Q: What does SCAN give for ordered In1.5Al0.5PN (Cmm2)?
A: The density of states within about 0.2 eV of the Fermi level is 0.070 states/eV per atom.

Task: estimate the AM05 result for BaZn4La (F-43m).
Answer: density of states within about 0.2 eV of the Fermi level 0.803 states/eV per atom

Q: What does HSE06 give for ScY2P (R-3m)?
A: The density of states within about 0.2 eV of the Fermi level is 1.007 states/eV per atom and the mean Fermi velocity is 2.336 10⁵ m/s.

Task: estimate the r2SCAN result for Cu6GaGe (P-6m2).
Answer: density of states within about 0.2 eV of the Fermi level 0.304 states/eV per atom

Task: estimate the LDA result for ScAuAg (I4mm) (uniaxial [110] strain of -2%).
Answer: density of states within about 0.2 eV of the Fermi level 0.355 states/eV per atom, mean Fermi velocity 5.530 10⁵ m/s, energy relative to the unstrained cell 4.831 meV/atom and uniaxial stress, positive in tension -4.397 GPa

Task: estimate the PBEsol result for C38-type MnAlGe (uniaxial [001] strain of -1%).
Answer: density of states within about 0.2 eV of the Fermi level 0.573 states/eV per atom, spin polarisation near the Fermi level -54.19 %, largest spin moment on one atom 1.756 μB, energy relative to the unstrained cell 1.198 meV/atom and uniaxial stress, positive in tension -2.364 GPa
In the lab, unstrained MnAlGe (Cu2Sb type, P4/nmm) shows an ordered moment of 1.7 μB (for Mn, M(I) site).

Task: estimate the HSE06 result for Ta4Au (Fmmm).
Answer: density of states within about 0.2 eV of the Fermi level 0.700 states/eV per atom

Q: What does r2SCAN+D4 give for hexagonal Sb2Te (P-3m1) (+1.5% biaxial strain in the (10-10) plane, other dimensions held)?
A: The density of states within about 0.2 eV of the Fermi level is 0.061 states/eV per atom.

Q: What does GAM give for TaTiFe4 (F-43m) (remark: doubtful)?
A: The density of states within about 0.2 eV of the Fermi level is 0.885 states/eV per atom, the spin polarisation near the Fermi level is 14.72 % and the largest spin moment on one atom is 2.392 μB.

Task: estimate the PBEsol result for La4N3 (Pm-3m) (at the lattice parameters of Y4N3).
Answer: density of states within about 0.2 eV of the Fermi level 0.465 states/eV per atom

Task: estimate the r2SCAN+rVV10 result for TaPd (P4/nmm).
Answer: density of states within about 0.2 eV of the Fermi level 0.493 states/eV per atom and mean Fermi velocity 4.838 10⁵ m/s

Q: What does AM05 give for Hf3Mo (Immm)?
A: The density of states within about 0.2 eV of the Fermi level is 0.954 states/eV per atom and the mean Fermi velocity is 3.697 10⁵ m/s.

Task: estimate the PBEsol result for ordered Ba0.5Ca0.5SbN (P-4m2) (remark: doubtful).
Answer: density of states within about 0.2 eV of the Fermi level 0.392 states/eV per atom

Task: estimate the HSE06 result for Ca2IrPtN2 (Pmmm).
Answer: density of states within about 0.2 eV of the Fermi level 0.238 states/eV per atom

Q: What does HSE06 give for Ta2V3Ge (R-3m)?
A: The density of states within about 0.2 eV of the Fermi level is 0.626 states/eV per atom.

Task: estimate the LDA result for AuBiOSe (Cmme).
Answer: density of states within about 0.2 eV of the Fermi level 0.034 states/eV per atom, shear modulus (Hill average) 30.24 GPa, Young's modulus (Hill average) 82.19 GPa, Poisson's ratio (Hill average) 0.359, longitudinal speed of sound in a polycrystal 3.532 km/s and transverse speed of sound in a polycrystal 1.658 km/s

Task: estimate the PBEsol result for BaLa3Pd (Pm-3m).
Answer: density of states within about 0.2 eV of the Fermi level 2.341 states/eV per atom, shear modulus (Hill average) 6.31 GPa, Young's modulus (Hill average) 17.85 GPa, elastic constant C11 47.43 GPa, elastic constant C12 27.73 GPa and elastic constant C44 4.65 GPa

Task: estimate the mBEEF result for Hf2InC (R3m).
Answer: density of states within about 0.2 eV of the Fermi level 0.236 states/eV per atom and mean Fermi velocity 6.433 10⁵ m/s

Q: What does PBEsol give for ordered Sn0.375Si0.125Ge0.5 (Amm2) (biaxially strained by -0.5% in the (100) plane)?
A: The density of states within about 0.2 eV of the Fermi level is 0.081 states/eV per atom, the energy relative to the unstrained cell is 0.442 meV/atom and the mean in-plane stress, positive in tension is -0.553 GPa.

Q: What does v2-sregTM give for Rh4AgLi (Pmmm) (shear strain of +3.6% between the [010] and [001] directions)?
A: The density of states within about 0.2 eV of the Fermi level is 1.143 states/eV per atom.

Q: What does SG4 give for Nb4ZnGeC2 (P-6m2)?
A: The density of states within about 0.2 eV of the Fermi level is 0.417 states/eV per atom.

Q: What does AM05 give for SrPd2As2 (I4/mmm)?
A: The density of states within about 0.2 eV of the Fermi level is 0.388 states/eV per atom.

Q: What does HSE06 give for Mo (biaxially strained by -0.8% in the (111) plane)?
A: The density of states within about 0.2 eV of the Fermi level is 0.441 states/eV per atom and the mean Fermi velocity is 9.792 10⁵ m/s.

Q: What does vdW-DF3-opt1 give for LaPd2Au (P4/mmm)?
A: The density of states within about 0.2 eV of the Fermi level is 0.245 states/eV per atom and the mean Fermi velocity is 5.645 10⁵ m/s.